First-principles data

substitutional C at the Si site near the interface between SiO2 and the polar faces of 4H-SiC, 4H-SiC(0001) Si face against SiO2, interface 1, 3.2 Å into the 4H-SiC, 4 C nearest neighbours | HSE06 (remark: one site in one model) | net magnetic moment (spin only) in charge state -1 1 μB | shortest bond distance from the C atom, to a neighboring C, charge state -1 1.572 angstrom | partial charge of the carbon atom from intrinsic atomic orbitals, charge state -1 -0.74 e | Hirshfeld spin on the main spin-bearing atom, C, q = -1 0.49 μB
gas-phase reaction between SiH2I2 and SiH3 yielding SiH2I and SiH3I by abstraction | transition-state theory with Eckart tunneling on PBE0-D3(BJ)//ωB97X-D3(BJ) | log10(k∞/cm³ molecule⁻¹ s⁻¹) at 100 °C -15.0 | log10(k∞/cm³ molecule⁻¹ s⁻¹) at 200 °C -14.7 | log10(k∞/cm³ molecule⁻¹ s⁻¹) at 300 °C -14.5 | log10(k∞/cm³ molecule⁻¹ s⁻¹) at 400 °C -14.3
amorphous InGaZnO4 generated with a cooling rate of 3 K/ps, O atom (of a hydroxyl; neighbours Zn at 1.99 Å (which has 4 O), Zn at 2.07 Å (4 O), Zn at 2.08 Å (5 O); H at 0.988 Å; 0.99 Å from the defect) at interstitial H (charge -1; as a hydroxyl; nearest metals Zn at 2.3 Å, Zn at 2.6 Å, Zn at 2.6 Å, In at 2.7 Å and Zn at 2.9 Å) | HSE06 on r2SCAN geometries (remark: such values missed their lab check; a learned potential made the glass; metals trap two of the electrons, and in HSE06 such forms are almost never as stable as charge +1; includes a lasting rearrangement of the glass) | electric quadrupole coupling constant C_Q of the O-17 nucleus -4.91 MHz | EFG asymmetry parameter η 0.84
cubic diamond (C), B interstitial defect, neutral charge state with 1 unpaired electron | PBEsol (partly with r2SCAN force constants) + T-matrix (remark: not checked against measurements; leaves out scattering by the defect's spin or reorientation; from a small supercell, whose images affect the defect strongly) | frequency of resonant phonon scattering 8.6 THz
amorphous In-Ga-Zn-O (In:Ga:Zn = 2:1:2), Zn atom (bonded to 4 O; 2.97 Å from the defect) at interstitial H (charge -1; as a hydroxyl; nearest metals In at 2.6 Å, In at 2.6 Å, Zn at 2.7 Å, Zn at 2.8 Å and Zn at 3.0 Å) | r2SCAN (remark: not checked against measurements; a learned potential made the glass; it may ionize in a larger cell; metals trap two of the electrons, and in HSE06 such forms are almost never as stable as charge +1; includes a lasting rearrangement of the glass; without the cell's charged background, about 0.2 eV higher per unit of positive charge; with the core hole its sign may differ) | initial-state contribution to the Zn 1s binding energy shift from the average over Zn atoms in the defect-free film -0.03 eV | Zn 1s binding energy shift in the initial-state approximation, relative to the same atom without the defect -0.14 eV
single As-for-Si substitution in the surface plane of Ti5Si3(0001) with mixed Si/Ti termination | BEEF-vdW on rescaled rev-vdW-DF2 geometries (remark: the same calculation in rev-vdW-DF2 missed its lab check on pure metals) | As-on-Si defect formation energy E_f (chemical potentials: gas-phase AsH3 − 3/2 H2 for As, elemental solid for Si) -1.92 eV | E_seg (vs. equivalent site 5.1 Å deep, negative when this site is preferred) -0.91 eV
Al2 Ir1 Li1 [Fm-3m] | RPBE (remark: not checked against measurements) | ρλ at constant λ 8.68 ×10⁻¹⁶ Ω m²
amorphous SiO2 with an areal OH density of 4.1 groups/nm², reaction O-H* + O-Si(OEt)3* → (O)2Si(OEt)2* + EtOH (later ligand exchange; following O-H* + Si(OEt)4 → O-Si(OEt)3* + EtOH; the grafted Si is bonded to one O of the surface), lateral cell area of 1.45 nm² | HSE06-D3(BJ)//r2SCAN+rVV10 (remark: r2SCAN+rVV10 missed its lab check on barriers; one patch of a glass that a learned potential made) | activation barrier 1.32 eV | reverse barrier height with respect to the products in their adsorbed state 0.67 eV
the gas-phase dissociative ionization e⁻ + GaMe2Br → GaMeBr + CH3⁺ + 2 e⁻ | ωB97M-V//ωB97X-D3(BJ) (remark: not checked against measurements) | thermodynamic threshold (T = 0 K) 12.91 eV
Si (Fd-3m) with Sn on 1.56% of the Si sites (7.7×10²⁰ cm⁻³), periodic array of neutral dopants, at the undoped r2SCAN lattice, no spin-orbit coupling | TASK on r2SCAN geometries (remark: not checked against measurements) | zone-folding-corrected conduction-band group velocity relative to the undoped band's, at the Fermi level that one electron per dopant would give 0.99 | retained spectral weight (unfolded conduction band, at the level for 1 electron/dopant) 97 % | contribution of tin orbitals to the conduction band at the hypothetical Fermi surface for one electron per dopant 2.0 % | percentage contribution of the replaced atom to the undoped conduction band, at the level it would fill to if each dopant gave one electron 1.6 %
Si(100)-(2×1), with one Cl on each dimer atom, Ge2H6 adsorbed, 1.18 nm² cell | transition-state theory on HSE06-D3(BJ)//r2SCAN+rVV10 (remark: not checked against measurements) | log10 of the molecular desorption rate constant in s⁻¹ at 150 °C 12.8
interstitial H in a non-crystalline In-Ga-Zn mixed oxide (In:Ga:Zn = 10:1:1 by moles of metal), averaged over 12 sites surrounded by 2 In | HSE06 (remark: a learned potential made the glass; not checked against measurements; in r2SCAN it would probably ionise first at some sites) | lowest Em for one H jump from metal to metal, charge -1 0.89 eV
thermal ALD of RhAl on Al/Rh-terminated RhAl(110) from Rh(acac)(CO)2, then Al(CH3CH(CH2)CH3)3, doses: 10 Pa for 2 s then 100 Pa for 10 s, with 5 s purges, acac: acetylacetonate | a mean-field microkinetic model on RPBE//rev-vdW-DF2 (worse than guessing on published processes) (remark: this model missed its lab check; the model has no sink for the precursor's carbon, so any that stays limits growth; saturation is unsure, as dense layers rebuild the surface; no growth of RhAl, with solid Al2O3 favoured; that may be false, as this functional puts deposition too far uphill; not yet steady) | net per-cycle Al growth at 100 °C 0.00 atoms/nm² | net per-cycle Rh growth at 100 °C 0.011 atoms/nm² | net per-cycle Al growth at 200 °C 0.00 atoms/nm² | net per-cycle Rh growth at 200 °C 0.0077 atoms/nm² | net per-cycle Al growth at 300 °C 0.00 atoms/nm² | net per-cycle Rh growth at 300 °C 0.0085 atoms/nm²
AsGaIn≡As• defect near the interface of Al2O3 on As-ended In0.5Ga0.5As(001), 1.4 Å into the In0.5Ga0.5As from interface 2, the lower As-terminated (001) face of In0.5Ga0.5As against Al2O3, total charge 0, reaction: among the atoms of As• + HCl, a step that breaks As-H and forms As-H | HISS (remark: one path at one site in one model; a more direct path may be much lower; the dangling bond's spin starts on another atom; not checked against measurements) | transition-state energy relative to the isolated neutral dangling bond and gas-phase HCl 0.75 eV
amorphous In-Zn oxide (In:Zn = 2:1), O atom (bonded to 3 In and 1 Zn; 3.24 Å from the defect) at an O vacancy (charge 0; the missing O was bonded to 3 In; nearest metals In at 1.6 Å, In at 2.0 Å, In at 2.3 Å, In at 3.6 Å and In at 3.6 Å) | r2SCAN (remark: such values missed their lab check; a learned potential made the glass; it may ionize in a larger cell) | electric quadrupole coupling constant C_Q of the O-17 nucleus -2.77 MHz | EFG asymmetry parameter η 0.73
c-BN, Cu substitutional on B, charge state -2 | HSE06 (remark: from a small supercell, whose images affect the defect strongly) | on-site IFC of Cu (isotropic) 24.0 eV/Å²